We ran r2SCAN+rVV10 on the reaction O-H* + MoO2Cl2 → O-MoO2Cl* + HCl at a full inhibitor layer of butanoic acid (bound by nPrCOOH + OH* → C4H7O2* + H2O; 3.4 per nm²) on amorphous SiO2 with 4.1 OH per nm² (1.45 nm² cell) (remark: not checked against measurements; one patch of a glass that a learned potential made; the separated products may be too high; the slab has a lower form) and found that its overall energy change of reaction from isolated reactants to isolated products is 0.69 eV. We ran harmonic transition-state theory on optB88-vdW//rev-vdW-DF2 on CH3O* -> CH3* + O* on γ-TiAl(110) with Al termination (remark: the same calculation in rev-vdW-DF2 missed its lab check on barriers; the program warned about an electronic state; a lower minimum than the products' lies just after the saddle) and found that its log₁₀(k_−1/s⁻¹), reverse step, per site with θ = 1 for each reacting adsorbate, T = 300 °C is -7.8. We ran HSE06 on the Ru_{i} defect in baddeleyite-type HfO2 (charge +2, spin 1, about Ci symmetry, nucleus: Hf with 7 O at 2.04 to 2.21 Å, 2.97 Å from the atom with the most spin, mean of 2 alike) (remark: the ground state is unsure) and found that its net spin within the atom's Voronoi cell is -0.001 electrons and its d-orbital spin population in the atom's PAW sphere is -0.001 electrons. We ran PBEsol on Ni5Ga3 [Cmmm] (r2SCAN structure, axes c < a < b) and found that its ρ₀λ product along a (constant mean free path approximation) is 11.2 ×10⁻¹⁶ Ω m², its b-axis ρ₀λ figure of merit in the constant-mean-free-path approximation is 15.9 ×10⁻¹⁶ Ω m², its resistivity–mean free path product for transport along c, constant-λ approximation is 12.4 ×10⁻¹⁶ Ω m² and its ρ0λ from the directionally averaged conductivity in the constant-mean-free-path approximation is 12.9 ×10⁻¹⁶ Ω m². When an O atom (bonded to 3 In and 1 Zn at 2.04 to 2.17 Å) in amorphous In-Zn oxide (In:Zn = 5:1) (defect-free, quenched sample 1) is calculated with r2SCAN (remark: such values missed their lab check; a learned potential made the glass), the ¹⁷O quadrupole coupling constant (C_Q) is 1.90 MHz and the EFG tensor asymmetry is 0.80. We ran PBEsol on the nickel adatom on the L1_2-type Ni3Si(100) face terminated by both nickel and silicon (surface reconstructed within the as-cleaved cell, lowest-energy structure found) (remark: not checked against measurements; uses lower magnetic states in which it wasn't relaxed) and found that its E_f^eff at 300 °C (relative to stoichiometric bulk) is 0.80 eV. When the etch step HF(g) → F (on 1 Ga) + H (on 1 As) (HF splitting its H-F bond, starting over Ga and As) on clean GaAs(110) (periodic slab with a lateral area of 1.35 nm²) is calculated with rev-vdW-DF2//r2SCAN+rVV10 (remark: not checked against measurements), the reactant adsorption energy (negative if bound) is -0.48 eV, the ΔE (separated reactants → product) is -0.59 eV and the energy of the same dissociation (from the separated reactants to its lowest product found, which may be bonded otherwise than in the equation) is -0.79 eV. When the reaction Si-O + H2O → Si-OH + H-O of one molecule with one Si-O bond in La2Si2O7 (amorphous) (reaction at Si in 4-fold O coordination, cleaving a representative 1.59 Å bond to O that is linked to 1 Si and 2 La at 95° and 119° to the cleaved bond) is calculated with PBE0-D3(BJ) on r2SCAN+rVV10 geometries (remark: not checked against measurements; a learned potential made the glass; other bonds change too; the search is unsure in glasses with a metal), the pre-reactive complex energy relative to the separated reactants (free molecule and empty glass) is 0.20 eV. We ran r2SCAN on the Hf_{Si}-O_{i} associate in β-N4Si3 (charge -2, C1 but nearly Cs symmetry, atom: the defect's O, with 1 Si and 1 Hf as neighbours) and found that its highest single-atom vibrational wavenumber with all other atoms frozen is 823 cm^-1, its Einstein wavenumber along the intermediate principal axis (all other atoms fixed) is 482 cm^-1 and its single-atom vibrational frequency in the softest direction with all other atoms frozen is 276 cm^-1. We ran r2SCAN on r2SCAN+rVV10 geometries on a surface O atom (bonded to 2 H and Zr; donating an H bond to S; 0.5 Å above the adsorbate-free surface's top heavy atom) beside reacted HexSH (split into C6H13S (on Zr) and H (on O)) on hydroxylated monoclinic ZrO2(-111), with 4.5 bridging OH per nm² (coverage 0.75 per nm²) (remark: other products may be lower) and found that its Bader effective charge of oxygen in the ground state is -1.31 e and its Bader charge on O in the core-hole state, including the charge of the hole is -0.82 e. When migration of the O interstitial in Os [P63/mmc, no. 194] (along the [001] axis of maximum diffusivity) is calculated with RPBE + harmonic transition-state theory on rescaled r2SCAN geometries and vibrations (remark: the same calculation in r2SCAN missed its lab check on diffusivities; most of the impurity would be trapped at vacancies, so a measured diffusivity would be lower; reaching this path from the most stable site may cost more), the log10 of the diffusion coefficient in m²/s at 100 °C is -25.4, the log10 of the diffusion coefficient in m²/s at 400 °C is -17.0, the log10 of the diffusion coefficient in m²/s at 800 °C is -13.1, the activation energy for diffusion from the Arrhenius slope at 400 °C is 1.40 eV and the log10 of the diffusion pre-exponential factor D0 (m²/s) at 400 °C is -6.5. When the Rh_{In} defect in bixbyite In2O3 [Ia-3, no. 206] (substitutional site 8a, coordination number 6 with O ligands, mean bond length at the site 2.18 Å) is calculated with HSE06, the lowest thermodynamically stable charge state is 0.00 e. We ran CCSD(T)//ωB97X-D3(BJ) on the formation of the NH2⁺/MoF5⁻ ion pair in electron collisions with free MoF5(NH2) molecules (remark: not checked against measurements; a large triples correction) and found that its 0 K thermochemical limit for the reaction is 10.05 eV. When CoCp(CO) adsorbed on Co/Si-terminated CoSi(100) is calculated with rev-vdW-DF2 (remark: some starts fell apart, so it may be short-lived), the q_Bader(ads) is -0.29 e, the work function shift on adsorption at 1 adsorbate per 1.17 nm² is -0.39 eV and the highest harmonic vibrational frequency of the adsorbate is 3155 cm^-1. We ran r2SCAN+rVV10 on trimethyl(pyrrolidino)silane adsorbed on Si(100)-(2×1), with one Cl on each dimer atom (molecular adsorbate, areal density 0.85 nm⁻²) and found that its total Bader charge summed over the adsorbate atoms, net of nuclear charge is 0.04 e and its adsorbate-induced shift of the vacuum level is -0.18 eV. We ran ωB97X-D3(BJ) on the gas-phase silylation ScCl3 + SiH4 → Sc(SiH3)Cl2 + HCl and found that its Sc-Si bond length in the first product (bond formed by the reaction) is 2.68 Å, its Mayer's bond order for the new scandium-silicon bond in the first-listed product is 0.94, its partial atomic charge (Hirshfeld) on Sc in product 1 is 0.65 e, its interatomic distance R(H-Cl) of the newly created bond in the second product is 1.28 Å and its H-Cl Mayer BO (bond formed, product 2) is 0.99. We ran transition-state theory on HSE06-D3(BJ)//r2SCAN+rVV10 on the reaction In (adatom) + Al (top layer) → In (top layer) + Al (adatom) (an adatom's exchange into the top layer) on clean AlN (10-10) facet (1.23 nm² slab cell) (remark: not checked against measurements) and found that its log10(k/s⁻¹) at 1100 °C is 1.9, its log10(k/s⁻¹) at 1350 °C is 3.6 and its log10(k/s⁻¹) at 1600 °C is 4.8. We ran detailed balance with unit sticking on optB88-vdW//rev-vdW-DF2 on WCl5_ads on tungsten (110) (remark: the same calculation in rev-vdW-DF2 missed its lab check on binding energies; some starts fell apart, so it may be short-lived) and found that its log10 of the desorption rate constant in s⁻¹ at 200 °C is -40.0, its log10 of the desorption rate constant in s⁻¹ at 300 °C is -29.9 and its log10 of the desorption rate constant in s⁻¹ at 400 °C is -22.8. We ran r2SCAN+rVV10 on the removal of one surface atom as InBr3(g) on initially clean InP(110) with 8.2 adsorbed HBr molecules per nm² (lateral cell area of 1.47 nm²) (remark: not checked against measurements; a rebuilt layer, which a real surface needn't reach; an upper bound) and found that its energy of removal at the most favourable site found, using surface ligands where any are needed is 3.08 eV. When the initial uptake of (tert-butylimido)tris(dimethylamido)tantalum after the inhibitor (dimethylamino)trimethylsilane (100 Pa; a layer with a one-molecule gap in each cell wherever it stays) on bare W(110) versus amorphous Si3N4 with 4.3 NH2 and 4.3 NH per nm² (precursor at 10 Pa) is calculated with transition-state theory on rev-vdW-DF2//r2SCAN+rVV10 (no better than guessing on published processes) (remark: this method missed its lab check on sticking probabilities; first steps on ideal surfaces, not a film's selectivity; one patch of a glass that a learned potential made; the limits are for a further step that takes 1 s or no time; the slab has a lower form; this approach missed its lab check on selectivity; uptake on W(110) is rough), the log10 uptake-rate ratio, W(110) over Si3N4, at 150 °C (lower bound) is 0.1, the log10 uptake-rate ratio, W(110) over Si3N4, at 250 °C (lower bound) is -2.8, the log10 uptake-rate ratio, W(110) over Si3N4, at 350 °C (lower bound) is -4.7, the upper limit of the log10 uptake-rate ratio W(110)/Si3N4 at 150 °C is 3.4, the upper limit of the log10 uptake-rate ratio W(110)/Si3N4 at 250 °C is 3.8 and the upper limit of the log10 uptake-rate ratio W(110)/Si3N4 at 350 °C is 2.9. We ran r2SCAN-D4//PBE0-D3(BJ) on the gas-phase reaction ReCp(CO)2(NH3) → ReCp(CO)2 + NH3 (remark: not checked against measurements) and found that its reaction enthalpy for bond cleavage at 298 K is 158.4 kJ mol⁻¹. We ran CCSD(T)//ωB97X-D3(BJ) on the gas-phase oxidative addition W(CO)5 + H2O → WH(OH)(CO)5 (remark: the same calculation in ωB97M-V missed its lab check on activation energies; its basis overbinds saddles with such heavy atoms, so the barrier is probably too low) and found that its activation enthalpy at 298 K relative to the separated reactants on the singlet surface is 77.3 kJ mol⁻¹. When a Nb atom (bonded to 5 F, and to O of the surface) of intact adsorbed NbF5 on hydroxylated α-Al2O3(0001) (15.3 bridging OH/nm²) (adsorbate coverage of 0.73 per nm²) is calculated with r2SCAN+rVV10 (remark: a bond of the surface opens), the shortest Nb–F bond is 1.86 Å, the length of the longest niobium–fluorine bond is 1.92 Å, the Nb–O bond length to the surface is 2.12 Å and the height above the topmost non-hydrogen atom of the adsorbate-free surface is 2.5 Å. When the gas-phase dissociative electron attachment e⁻ + Sb(CF3) → Sb + CF3⁻ is calculated with B2GP-PLYP-D3(BJ)//ωB97X-D3(BJ) (remark: not checked against measurements), the 0 K thermochemical limit for the reaction is 0.33 eV. When an O atom (bonded to 1 In, 1 Ga and 2 Zn; 3.84 Å from the defect) at interstitial H (charge -1; as a hydroxyl; nearest metals Zn at 2.4 Å, Ga at 2.5 Å, Zn at 3.0 Å, In at 3.2 Å and Ga at 3.3 Å) in amorphous InGaZnO_x (In/Ga/Zn molar ratio 4/2/3) is calculated with r2SCAN (remark: not checked against measurements; a learned potential made the glass; it may ionize in a larger cell; metals trap two of the electrons, and in HSE06 such forms are almost never as stable as charge +1; includes a lasting rearrangement of the glass; without the cell's charged background, about 0.2 eV higher per unit of positive charge; with the core hole its sign may differ), the O 1s XPS binding energy shift (initial-state approximation) referenced to the mean of all O sites in the defect-free film is 0.27 eV and the initial-state O 1s core-level binding energy shift relative to the same atom in the defect-free structure is 0.03 eV. When a 3-layer GaS slab with the stacking sequence AbbA BccB CaaC (site order: bottom to top, uppercase = anion) is calculated with rev-vdW-DF2 (remark: not checked against measurements), the VB edge position relative to E_vac on the upper side is -6.010 eV and the conduction band edge with respect to the vacuum level above the slab is -4.162 eV. When As3Mo2 [C2/m, no. 12] (r2SCAN-relaxed structure, b < c < a) is calculated with HSE06 + Boltzmann transport with a constant mean free path (remark: the same calculation in r2SCAN missed its lab check; so anisotropic that a polycrystal's value can lie far from the mean), the Hall carrier density at 295 K from the absolute value of the average Hall coefficient is 0.706 ×10²² cm⁻³ and the Hall mobility at 295 K divided by the mean free path in nm is 2.01 cm² V⁻¹ s⁻¹. When CCHCH2CHC adsorbed on Ir(111) is calculated with RPBE//rev-vdW-DF2 (remark: the same calculation in rev-vdW-DF2 missed its lab check), the E_f (vs. CH4(g), H2(g)) is 5.52 eV. We ran scalar-relativistic r2SCAN on an isolated pair of neutral N and W atoms (lowest electronic state found, relative to the separate atoms) (remark: not checked against measurements; lacks spin-orbit coupling, which matters here) and found that its interatomic potential at 0.8 Å is 134.1 eV, its interatomic potential at 0.9 Å is 74.59 eV, its interatomic potential at 1 Å is 40.34 eV, its interatomic potential at 1.1 Å is 20.26 eV, its interatomic potential at 1.2 Å is 8.245 eV and its interatomic potential at 1.3 Å is 1.082 eV. When the aqueous conversion of [Ti(C4H5NO4)(OH)2(H2O)] (distorted octahedral, singlet, ligand bound by 1 amine N and 2 carboxyl O) to [Ti(C4H5NO4)(OH)2] (square pyramidal, singlet, ligand bound by 1 amine N and 2 carboxyl O) (balanced by liquid water; ligand, in any protonation state: iminodiacetate) is calculated with r2SCAN-D4/SMD//B3LYP-D4 with no outer waters (remark: not checked against measurements), the standard ΔG at 25 °C is 9.2 kJ mol⁻¹. We ran PBE0-D3(BJ)/SMD//B3LYP-D4 with 12 explicit outer waters on the aqueous equilibrium [Ni(H2O)6]²⁺ + C4H4NO2⁻ ⇌ [Ni(C4H4NO2)(H2O)5]⁺ + H2O (ligand, in any protonation state: succinimidate) (remark: the same calculation in ωB97M-V/SMD missed its lab check; the method's mean absolute error on like measurements is 2.2 log units; a structure keeps a stray imaginary mode) and found that its log10 of the association constant at 25 °C is 8.4. When the elementary step CH3CH2CHCH* → CH3CHCHCH* + H* on the Si-terminated (011) surface of PtSi (axes b < a < c) is calculated with optB88-vdW//rev-vdW-DF2 (remark: not checked against measurements), the energy change of the surface reaction, each species adsorbed on its own is -0.62 eV.